Calculated properties

second transition state for Si–O bond cleavage by aqueous F⁻ in the SiO₂ cluster model Si(OH)₃-OSiH₃, no further explicit waters, etchant at 1 mol/L, associative path; at this point: Si-O breaks; B3LYP-D4/C-PCM; d(Si–O) for the bond to the leaving group: 2.542 Å; unsigned wavenumber of the imaginary mode: 116 cm⁻¹